crystal & symmetry & system & theory & result \\
\hline
Ge2Sb2Se2Te3 & Cm & - & MACE-MPA-0 (machine-learned potential) & lowest optical phonon at the zone centre (negative if imaginary) -103.3 cm⁻¹ \\
YSc2InN4 & R3m & - & r2SCAN & lowest optical phonon at the zone centre (negative if imaginary) 101.5 cm⁻¹; mean electronic relative permittivity 8.563; long-wavelength refractive index (mean over directions) 2.926 \\
GaBNP & P-6m2 & - & PBE+D3(BJ) & lowest optical phonon at the zone centre (negative if imaginary) 39.51 cm⁻¹ \\
Hg4SeSTe2 & P4/mmm & - & PET-OMat-S (machine-learned potential) & lowest optical phonon at the zone centre (negative if imaginary) -45.39 cm⁻¹ \\
ReMoO6 & P4mm & - & SevenNet-l3i5 (machine-learned potential) & lowest optical phonon at the zone centre (negative if imaginary) -35.44 cm⁻¹ \\
BiSbSe2Te & - & free-standing 2D crystal, both in-plane lattice constants changed by +1% & MACE-MPA-0 (machine-learned potential) & lowest optical phonon at the zone centre (negative if imaginary) 42.89 cm⁻¹ \\
GaAlAsSb & R3m & (0001) biaxial strain, ε = +2% & PBE & lowest optical phonon at the zone centre (negative if imaginary) 52.92 cm⁻¹ \\
chalcopyrite CuGaSe2 & - & +1% uniaxial strain parallel to [110] & PBEsol & lowest optical phonon at the zone centre (negative if imaginary) 63.03 cm⁻¹ \\